Q: What does B2GP-PLYP-D3(BJ)//ωB97X-D3(BJ) give for the gas-phase dissociative electron attachment e⁻ + HfEt(NMe2)2 → Hf(NMe2)2⁻ + C2H5 (remark: not checked against measurements)?
A: The thermochemical threshold energy at 0 K is 2.74 eV.